Simulation summary

When Ti2InC MAX phase is calculated with r²SCAN (remark: the same as without the splitting, since it is a metal in r²SCAN), the highest phonon at Γ with LO-TO splitting is 632 cm⁻¹.
We ran revPBE on sphalerite (ZnS) and found that its highest phonon at Γ with LO-TO splitting is 320 cm⁻¹ and its LO phonon at Γ is 320 cm⁻¹. In the lab, ZnS (F-43m) shows a zone-centre LO phonon of 352 cm⁻¹ (cubic, 300 K).